{"compound": "Sr2NiWO6", "space_group": "I4/m", "system": "N substituting for O (6-fold site), 16.7% N", "method": "PBEsol", "total spin magnetic moment of the cell [Bohr magnetons]": 1, "maximum spin magnetic moment on a single atom [Bohr magnetons]": 0.775}
{"compound": "β-Si3N4", "system": "C_N (site 2 of 2), with 12.5% carbon", "method": "LDA", "total spin magnetic moment of the cell [Bohr magnetons]": 0.986, "maximum spin magnetic moment on a single atom [Bohr magnetons]": 0.698}
{"compound": "monoclinic Mg2 Mn1 Se3", "space_group": "C2/m", "system": "Cl_Se (site 2 of 2), on 1 of 18 sublattice sites", "method": "PBEsol", "remark": "doubtful", "total spin magnetic moment of the cell [Bohr magnetons]": 0.003, "maximum spin magnetic moment on a single atom [Bohr magnetons]": 4.175}
{"compound": "C15b HfNi5", "system": "Pt_Ni (6-fold site), on 1 of 20 sublattice sites", "method": "BLYP", "remark": "doubtful: the result may have an error that comes from the set-up or the analysis", "total spin magnetic moment of the cell [Bohr magnetons]": 0.022}
{"compound": "C", "system": "P_C in a sheet, with 3.12% phosphorus", "method": "PBE+D3", "total spin magnetic moment of the cell [Bohr magnetons]": 1, "maximum spin magnetic moment on a single atom [Bohr magnetons]": 0.162}
{"compound": "monoclinic Hf1 O8 Ti3", "space_group": "Cm", "system": "Nb_Ti (11-fold site), with 16.7% niobium", "method": "PBEsol", "remark": "doubtful: the moment doesn't fit the electron count, so bands are partly filled on this k-mesh", "total spin magnetic moment of the cell [Bohr magnetons]": 0.555, "maximum spin magnetic moment on a single atom [Bohr magnetons]": 0.156}
{"compound": "rutile MnF2", "space_group": "P42/mnm", "system": "Cr substituting for Mn, 1 in 8", "method": "PBE", "total spin magnetic moment of the cell [Bohr magnetons]": 1, "maximum spin magnetic moment on a single atom [Bohr magnetons]": 4.577}
{"compound": "trigonal Ga3 In1 S2 Se2", "space_group": "P3m1", "system": "Ga_Se^{0} (site 1 of 2), simulation box of 32 atoms", "method": "PBE+D3(BJ)", "remark": "doubtful: the moment doesn't fit the electron count, so bands are partly filled on this k-mesh", "total spin magnetic moment of the cell [Bohr magnetons]": 0.730, "maximum spin magnetic moment on a single atom [Bohr magnetons]": 0.137}
{"compound": "tetragonal Al2 In1 N6 Sc3", "space_group": "P4mm", "system": "N_i^{0}, simulation box of 48 atoms", "method": "PBE", "remark": "doubtful", "total spin magnetic moment of the cell [Bohr magnetons]": 0.110, "maximum spin magnetic moment on a single atom [Bohr magnetons]": 0.017}
{"compound": "In6PtGe2O9", "space_group": "Fm-3m", "system": "neutral O vacancy (14-fold site), 36-atom cell", "method": "optB88-vdW", "remark": "doubtful", "total spin magnetic moment of the cell [Bohr magnetons]": 0.109, "maximum spin magnetic moment on a single atom [Bohr magnetons]": 0.008}
{"compound": "BiSbSeTe2", "system": "Sn substituting for Sb in a sheet, 1 in 4", "method": "LAK", "remark": "doubtful", "total spin magnetic moment of the cell [Bohr magnetons]": 0.998}
{"compound": "rhombohedral Cd1 F6 Sn1", "space_group": "R-3", "system": "Ga_Sn, 1-in-4 doping, with +3% equibiaxial strain parallel to (0001)", "method": "PBE+D3(BJ)", "remark": "doubtful", "total spin magnetic moment of the cell [Bohr magnetons]": 0.000, "maximum spin magnetic moment on a single atom [Bohr magnetons]": 0.000}
{"compound": "rhombohedral Ba2 La1 O6 Sb1", "space_group": "R-3", "system": "F_O, on 1 of 24 sublattice sites", "method": "B3LYP", "remark": "doubtful", "total spin magnetic moment of the cell [Bohr magnetons]": 1}
{"compound": "KI", "space_group": "Immm", "system": "Te substituting for I, under -2.25% of biaxial strain in the (110) plane, 25% Te", "method": "TASK", "total spin magnetic moment of the cell [Bohr magnetons]": 1, "maximum spin magnetic moment on a single atom [Bohr magnetons]": 0.380}
{"compound": "tetragonal Ca1 Cr1 F4", "space_group": "I4/mcm", "system": "H_F, on 1 of 16 sublattice sites", "method": "LDA", "total spin magnetic moment of the cell [Bohr magnetons]": 16, "maximum spin magnetic moment on a single atom [Bohr magnetons]": 4.048}
{"compound": "chalcopyrite MgSiN2", "space_group": "I-42d", "system": "neutral N interstitial, 32-atom cell", "method": "rSCAN", "total spin magnetic moment of the cell [Bohr magnetons]": 1, "maximum spin magnetic moment on a single atom [Bohr magnetons]": 0.463}
{"compound": "β-GaSe", "space_group": "P63/mmc", "system": "C substituting for Ga, 1 in 16", "method": "PBE+D3(BJ)", "remark": "doubtful: the moment doesn't fit the electron count, so bands are partly filled on this k-mesh", "total spin magnetic moment of the cell [Bohr magnetons]": 0.556, "maximum spin magnetic moment on a single atom [Bohr magnetons]": 0.061}
{"compound": "orthorhombic HgO", "system": "P_O, on 1 of 16 sublattice sites", "method": "r²SCAN+D3(BJ)", "total spin magnetic moment of the cell [Bohr magnetons]": 1, "maximum spin magnetic moment on a single atom [Bohr magnetons]": 0.292}
{"compound": "wurtzite MgTe", "system": "Li_i^{0}, simulation box of 36 atoms", "method": "HSE06", "remark": "doubtful", "total spin magnetic moment of the cell [Bohr magnetons]": 1}
{"compound": "trigonal Se5 Te3 W4", "space_group": "P3m1", "system": "Bi_Se (site 3 of 5), on 1 of 15 sublattice sites", "method": "PBE+D3(BJ)", "remark": "doubtful", "total spin magnetic moment of the cell [Bohr magnetons]": 0.419, "maximum spin magnetic moment on a single atom [Bohr magnetons]": 0.045}
{"compound": "GeIn3SbSe7", "space_group": "P3m1", "system": "neutral Ge-on-In antisite (site 2 of 3), 36-atom cell", "method": "rVV10", "remark": "doubtful", "total spin magnetic moment of the cell [Bohr magnetons]": 0.334, "maximum spin magnetic moment on a single atom [Bohr magnetons]": 0.041}
{"compound": "cubic spinel ZnIn2O4", "system": "Zn_In^{0}, simulation box of 28 atoms", "method": "PBE+D3(BJ)", "total spin magnetic moment of the cell [Bohr magnetons]": 1, "maximum spin magnetic moment on a single atom [Bohr magnetons]": 0.139}
{"compound": "trigonal Ge15 Si1", "space_group": "P3m1", "system": "v_Ge^{0} (site 2 of 15), simulation box of 48 atoms", "method": "PBE", "remark": "doubtful", "total spin magnetic moment of the cell [Bohr magnetons]": 0.477, "maximum spin magnetic moment on a single atom [Bohr magnetons]": 0.029}
{"compound": "chalcopyrite BeSiAs2", "system": "S_As, on 1 of 16 sublattice sites", "method": "r²SCAN", "remark": "doubtful", "total spin magnetic moment of the cell [Bohr magnetons]": 0.416, "maximum spin magnetic moment on a single atom [Bohr magnetons]": 0.042}
{"compound": "monoclinic Hf1 S8 Sn3", "space_group": "Cm", "system": "v_S^{0} (site 8 of 8), simulation box of 24 atoms", "method": "r²SCAN+D3(BJ)", "remark": "doubtful", "total spin magnetic moment of the cell [Bohr magnetons]": 0.192, "maximum spin magnetic moment on a single atom [Bohr magnetons]": 0.021}
{"compound": "delafossite CuInO2", "space_group": "R-3m", "system": "Ni_Cu, on 1 of 7 sublattice sites", "method": "AM05", "total spin magnetic moment of the cell [Bohr magnetons]": 1.074, "maximum spin magnetic moment on a single atom [Bohr magnetons]": 0.878}
{"compound": "cubic Si1 Sn1", "space_group": "F-43m", "system": "v_Si^{0}, simulation box of 32 atoms", "method": "PBE", "remark": "doubtful: the moment doesn't fit the electron count, so bands are partly filled on this k-mesh", "total spin magnetic moment of the cell [Bohr magnetons]": 0.664, "maximum spin magnetic moment on a single atom [Bohr magnetons]": 0.075}
{"compound": "cubic MnZrF6", "space_group": "Fm-3m", "system": "neutral H interstitial, 32-atom cell", "method": "PBEsol", "total spin magnetic moment of the cell [Bohr magnetons]": 21, "maximum spin magnetic moment on a single atom [Bohr magnetons]": 4.570}
{"compound": "HfO2", "space_group": "P42/nmc", "system": "neutral Hf vacancy, 24-atom cell", "method": "PBE0@PBE", "remark": "doubtful", "total spin magnetic moment of the cell [Bohr magnetons]": 4}
{"compound": "BaSrTi2O6", "space_group": "Imm2", "system": "neutral O vacancy (site 3 of 3), 30-atom cell", "method": "PBE", "remark": "doubtful: the moment doesn't fit the electron count, so bands are partly filled on this k-mesh", "total spin magnetic moment of the cell [Bohr magnetons]": 1.522, "maximum spin magnetic moment on a single atom [Bohr magnetons]": 0.269}
{"compound": "trigonal Al1 As2 In2 Sb1", "space_group": "P3m1", "system": "Si_Sb, 1 in every 4, with -1.6% equibiaxial strain parallel to (0001) in the ordered crystal's frame", "method": "HSE06", "remark": "doubtful", "total spin magnetic moment of the cell [Bohr magnetons]": 0.000, "maximum spin magnetic moment on a single atom [Bohr magnetons]": 0.000}
{"compound": "monoclinic Al4 Li1 Na3 O8", "space_group": "C2", "system": "v_Na^{0} (site 2 of 2), simulation box of 32 atoms", "method": "PBE", "total spin magnetic moment of the cell [Bohr magnetons]": 1, "maximum spin magnetic moment on a single atom [Bohr magnetons]": 0.148}